Simulation summary

Calculations on Cs3AgF4(100) surface in #71 (film 8.1 angstroms in thickness) with WC yield a valence band maximum below the vacuum level of 2.96 eV.
With r²SCAN, we obtain for FrAuSe(100) surface in #63 (film 7.3 angstroms in thickness) a valence band maximum below the vacuum level of 4.20 eV.
Calculations on CdZn3S3Se(010) surface in #8 (film 9.8 angstroms in thickness) with GGA-PBEsol yield a valence band maximum below the vacuum level of 6.01 eV.
With r2SCAN+rVV10, we obtain for RbCrVCl6(11-20) surface in #149 (film 12.4 angstroms in thickness) a valence band maximum below the vacuum level of 5.36 eV.
With GGA-PBEsol, we obtain for Y2AuCuSi2(11-20) surface in #187 (film 4.2 angstroms in thickness) a valence band maximum below the vacuum level of 4.09 eV.
With MGGAC, we obtain for the (111) surface of cesium hexabromouranate(IV) in #225 (film 19.1 angstroms in thickness) a valence band maximum below the vacuum level of 6.02 eV.
With r2SCAN+D4, we obtain for a sheet of Ag2CdP2S6 in C2/c (1 layer) a valence band maximum below the vacuum level of 6.29 eV.
With r2SCAN+D3(BJ), we obtain for a nanosheet of zinc tetracyanoborate in #164 (number of layers: 1) a valence band maximum below the vacuum level of 10.09 eV.
With HSEsol+SOC, we obtain for the (100) surface of CsRbBr2F2 in I4mm (4.2 Å film) a valence band maximum below the vacuum level of 5.75 eV.
With GGA-PBEsol, we obtain for Sr2HfS4(100) surface in #55 (film 10.9 angstroms in thickness) a valence band maximum below the vacuum level of 5.06 eV.
With HSE06+D3, we obtain for a nanosheet of Sn2PtS6 in #12 (number of layers: 1) a valence band maximum below the vacuum level of 6.98 eV.
Calculations on Ca2WO5(001) surface in #5 (film 21.5 angstroms in thickness) with r²SCAN yield a valence band maximum below the vacuum level of 5.52 eV.